Q: What does DFT (PBEsol) give for Ba(La) (12-fold site) in BiCu2La5 (I4/mcm, #140) (sublattice concentration 1/20)?
A: The substitutional energy is 0.31 eV.

Q: What does PET-MAD-S 1.6+D3(BJ) (machine-learned potential) give for Fr2KYBr6 (Fm-3m) (remark: without LO-TO splitting)?
A: The top zone-centre optical mode is 197 cm-1.

Q: What does DD-RSH-CAM give for VAlO4 (Pnc2, #30)?
A: The computed largest energy gap near the Fermi level is 4.416 eV and the computed electronic gap between occupied and empty levels is 4.416 eV.

Q: What does HSE12s+SOC give for the (11-20) facet of AuBa2N (R-3m, #166) (film 6.0 angstroms in thickness)?
A: The conduction band minimum below the vacuum level is 2.29 eV.

Q: What does r2SCAN meta-GGA give for Ge substituting for Al in In5AlN5As (P3m1) (1 in 4)?
A: The cell parameter a is 3.565 angstrom, the lattice constant c is 18.02 angstrom, the avg. dopant–NN distance (4 neighbors) is 2.185 angstrom and the atomic volume change ΔΩ/Ω0 is 0.865 %.

Q: What does DFT (PBEsol) give for Pt(Sb)^× in Pt5SrSb (P-1, #2) (42-atom supercell, referenced to the pure elements)?
A: The defect formation energy is 2.31 eV.

Q: What does MS0 give for V(S)^× (site 2 of 2) in Pt2ZrS2Te4 (P3m1, #156) (periodic cell with 36 atoms)?
A: The density of electronic states g(E) within roughly 0.4 eV on either side of the Fermi level is 0.347 states/eV per atom.

Q: What does DFT (PBEsol) give for V(Sn)^× (site 1 of 3) in Sn3Si7 (Imm2, #44) (30-atom supercell, Sn-rich conditions)?
A: The defect formation energy is 0.08 eV.

Task: estimate the r2SCAN meta-GGA result for the (11-20) facet of Cd5SSeTe3 (R3m, #160) (film 4.4 angstroms in thickness).
Answer: mean NN distance 2.627 angstrom, height difference between the highest and lowest nuclei in the film 3.033 angstrom and shortest interatomic distance 2.471 angstrom

Task: estimate the PBEsol+D3(BJ) result for a boron substitutional on zinc in zinc-blende ZnS (F-43m) (sublattice concentration 1/27).
Answer: computed largest energy gap near the Fermi level 1.885 eV and computed electronic gap between occupied and empty levels 0.000 eV
Experiment gives undoped ZnS (cubic, F-43m) a band gap of 3.68 eV (298 K).

Q: What does HSE12 give for the (010) facet of PdRbCsSe2 (Imm2, #44) (film 11.4 angstroms in thickness)?
A: The ionization potential is 4.56 eV.

Q: What does MACE-MPA-0 (machine-learned potential) give for the (111) facet of CeCs2Cl6 (Fm-3m, #225) (film 18.3 angstroms in thickness)?
A: The surface energy is 0.04 J/m².

Task: estimate the HSE06 hybrid DFT result for In(Sn) (site 2 of 5) in Sn5Ge8Si (Cm, #8) (sublattice concentration 1/15).
Answer: substitutional energy 0.44 eV

Task: estimate the r2SCAN meta-GGA result for Ge(As) in Ru2BaAsP (I4mm, #107) (sublattice concentration 1/5).
Answer: cell parameter a 4.101 angstrom, lattice constant c 12.29 angstrom, avg. dopant–NN distance (4 neighbors) 2.438 angstrom and atomic volume change ΔΩ/Ω0 -0.100 %

Task: estimate the r2SCAN meta-GGA result for the (100) facet of PdEuGe3 (I4mm, #107) (film 8.9 angstroms in thickness).
Answer: surface energy 0.79 J/m²

Q: What does r2SCAN meta-GGA give for the (100) facet of GaIn4As5 (I-4m2, #119) (film 4.2 angstroms in thickness)?
A: The ionization potential is 5.29 eV.

Q: What does r2SCAN meta-GGA give for the (001) facet of SnGaMn (I4/mmm, #139) (film 18.3 angstroms in thickness)?
A: The density of electronic states g(E) within roughly 0.2 eV on either side of the Fermi level is 0.454 states/eV per atom, the spin polarization near the Fermi level is -23.76 % and the maximum atom-resolved spin moment is 3.813 Bohr magnetons.

Q: What does HISS give for V(Sc)^× (11-fold site) in Sn2Pd3Sc2 (R3m, #160) (periodic cell with 28 atoms)?
A: The density of electronic states g(E) within roughly 0.4 eV on either side of the Fermi level is 0.470 states/eV per atom.

Q: What does WC give for MoRu6 (C2/m)?
A: The computed energy gap is 0.00 eV.

Task: estimate the PET-OMat-S (machine-learned potential) result for In(Cd) in Bi2Cd (I4_122, #98) (sublattice concentration 1/8).
Answer: substitutional energy -0.07 eV

Task: estimate the HSE06 hybrid DFT result for the (100) facet of InAg4Au (Cmmm, #65) (film 6.1 angstroms in thickness).
Answer: E_vac − EF 4.27 eV

Q: What does DFT-LDA give for the (110) facet of CdPo (F-43m, #216) (film 14.2 angstroms in thickness)?
A: The ionization potential is 5.07 eV.

Task: estimate the rMS-RPBEl result for CuAg2SiS4 (I-4, #82) (remark: doubtful: the average over energy may be far from the value at the Fermi level itself, and can even change the other way).
Answer: density of electronic states g(E) within roughly 0.4 eV on either side of the Fermi level 0.576 states/eV per atom

Task: estimate the HISS result for the (10-10) facet of AlZr6As2 (P-62m, #189) (film 19.0 angstroms in thickness).
Answer: density of electronic states g(E) within roughly 0.2 eV on either side of the Fermi level 0.444 states/eV per atom

Q: What does DFT (PBEsol) give for Pt substituting for Si in Nb5Si3 (P63/mcm) (8.33% Pt)?
A: The density of electronic states g(E) within roughly 0.4 eV on either side of the Fermi level is 0.694 states/eV per atom.

Task: estimate the r2SCAN meta-GGA result for Co5Cr3 (Cmmm, #65) (remark: doubtful).
Answer: cell parameter a 7.010 angstrom, cell length b 7.460 angstrom, lattice constant c 3.554 angstrom, calculated density 8.052 g/cm³, mean NN distance 2.489 angstrom and avg. distance from Cr to its 12 NNs 2.550 angstrom

Q: What does HSEsol+SOC give for IrMgRbCl6 (P312, #149)?
A: The computed minimum direct band gap is 3.631 eV.

Q: What does PET-OMat-S (machine-learned potential) give for Al3AgTi2 (Cmmm, #65)?
A: The Hill-averaged shear modulus GH is 57.90 GPa, the Hill-averaged Young's modulus is 146.4 GPa, the Hill-averaged Poisson ratio is 0.265, the polycrystalline P-wave velocity is 6.120 km/s, the transverse elastic wave velocity in the polycrystal is 3.463 km/s and the Debye temperature derived from elastic moduli is 452.1 K.

Q: What does DSH give for In(Cd) in CdMgI4 (R-3m, #166) (sublattice concentration 1/4)?
A: The computed electronic gap between occupied and empty levels is 0.000 eV.

Q: What does HSE06 hybrid DFT give for the (11-20) facet of GaBN2 (P3m1, #156) (film 5.7 angstroms in thickness)?
A: The computed minimum direct band gap is 3.164 eV.

Task: estimate the r2SCAN meta-GGA result for Rh(Ga) in zinc-blende GaSb (F-43m, #216) (sublattice concentration 1/16) (remark: doubtful).
Answer: total magnetic moment per cell 2 Bohr magnetons and maximum atom-resolved spin moment 0.735 Bohr magnetons

Task: estimate the PET-OMAD-S+D3(BJ) (machine-learned potential) result for VSrSbO6 (Cm, #8).
Answer: highest phonon frequency at q = 0 for the cell used in the calculation 882.4 cm-1